First-principles data

Crystal, Space group, Functional, Formation energy from the elements [eV per atom]
KCd2AlTe4, I-42m, r²SCAN+rVV10, -0.6